{"formula": "tetragonal Rh-Co compound RhCo(110) slab", "sg": "P4mm", "case": "7.4 Å thin film", "xc": "DFT (PBEsol)", "average nearest-neighbor distance [Å]": 2.432, "separation of the film's two opposite outermost atomic planes [Å]": 5.571, "shortest interatomic distance [Å]": 2.309}
{"formula": "orthorhombic Ca-Ni compound Ca₂Ni(001) slab", "sg": "Cmcm", "case": "9.9 Å thin film", "xc": "DFT (PBEsol)", "average nearest-neighbor distance [Å]": 2.644, "separation of the film's two opposite outermost atomic planes [Å]": 8.389, "shortest interatomic distance [Å]": 2.244}
{"formula": "tetragonal hafnium zirconium carbide Hf₄ZrC₅(110) slab", "sg": "I4/mmm", "case": "6.9 Å thin film", "xc": "r2SCAN meta-GGA", "average nearest-neighbor distance [Å]": 2.268, "separation of the film's two opposite outermost atomic planes [Å]": 4.632, "shortest interatomic distance [Å]": 2.230}
{"formula": "orthorhombic Mg1 Pb2 S1 Se2(100) slab", "sg": "Imm2", "case": "6.1 Å thin film", "xc": "r2SCAN meta-GGA", "average nearest-neighbor distance [Å]": 2.768, "separation of the film's two opposite outermost atomic planes [Å]": 4.378, "shortest interatomic distance [Å]": 2.507}
{"formula": "orthorhombic nickel sulfarsenide (NiAsS)", "sg": "Pca2₁", "case": "(100) surface plane, 5.6 Å thin film", "xc": "r2SCAN meta-GGA", "average nearest-neighbor distance [Å]": 2.276, "separation of the film's two opposite outermost atomic planes [Å]": 4.081, "shortest interatomic distance [Å]": 2.257}
{"formula": "hexagonal manganese silicide Mn₅Si(101̄0) slab", "sg": "P6̄2m", "case": "7.3 Å thin film", "xc": "DFT (PBEsol)", "remark": "doubtful", "average nearest-neighbor distance [Å]": 2.383, "separation of the film's two opposite outermost atomic planes [Å]": 6.229, "shortest interatomic distance [Å]": 2.340}
{"formula": "monoclinic indium vanadium oxide In₂V₂O₇(110) slab", "sg": "C2/m", "case": "15.4 Å thin film", "xc": "DFT (PBEsol)", "average nearest-neighbor distance [Å]": 1.812, "separation of the film's two opposite outermost atomic planes [Å]": 14.98, "shortest interatomic distance [Å]": 1.643}
{"formula": "V-Mn-Pd compound V₂MnPd₈", "case": "thin film exposing the (100) face, approximately 13 Å thick, indexed in the ordered unit cell, with Ni on the outermost Pd sites", "xc": "DFT (PBEsol)", "remark": "doubtful", "average nearest-neighbor distance [Å]": 2.549, "vertical height h between the lowest and highest atoms [Å]": 11.86, "first-neighbor distance from a substitutional site to the film's host atoms [Å]": 2.489}